First-principles data

Within r²SCAN, a Zn atom (bonded to 4 O; 3.61 Å from the defect) at interstitial H (charge +1; as a hydroxyl; nearest metals Ga at 2.3 Å, Zn at 2.4 Å, Zn at 2.5 Å, Zn at 2.6 Å and In at 3.1 Å) in amorphous mixed oxide of indium, gallium and zinc in the atomic proportions 1:1:2 (remark: such values missed their lab check; a learned potential made the glass) is found to have a ⁶⁷Zn NMR quadrupolar coupling parameter C_Q of 15.6 MHz and an EFG asymmetry parameter η of 0.66.

Within r²SCAN, a Zn atom (with a share of the trapped electrons; neighbours O at 1.99, 2.00 and 2.18 Å; nearest metal Ga at 2.51 Å; 1.81 Å from the defect) at an O vacancy (charge 0; the missing O was bonded to 1 In, 1 Ga and 2 Zn; nearest metals Ga at 1.7 Å, Zn at 1.8 Å, Zn at 2.3 Å, In at 2.4 Å and Zn at 3.2 Å) in amorphous InGaZnO4 (remark: such values missed their lab check; a learned potential made the glass; the sign means little, as η is near 1) is found to have a ⁶⁷Zn NMR quadrupolar coupling parameter C_Q of 17.3 MHz and an EFG asymmetry parameter η of 0.99.

Within LAK on r2SCAN geometries, a Zn atom (bonded to 5 O at 1.98 to 2.43 Å) in amorphous mixed oxide of indium, gallium and zinc in the atomic proportions 5:1:6 (undefected host, quenched structure no. 4) (remark: such values missed their lab check; a learned potential made the glass) is found to have a ⁶⁷Zn NMR quadrupolar coupling parameter C_Q of 24.8 MHz.

Within r²SCAN, a Zn atom (bonded to 4 O at 1.91 to 1.99 Å) in indium zinc oxide (amorphous, 1 In per 3 Zn) (undefected host, quenched structure no. 1) (remark: such values missed their lab check; a learned potential made the glass) is found to have a ⁶⁷Zn NMR quadrupolar coupling parameter C_Q of -11.2 MHz and an EFG asymmetry parameter η of 0.89.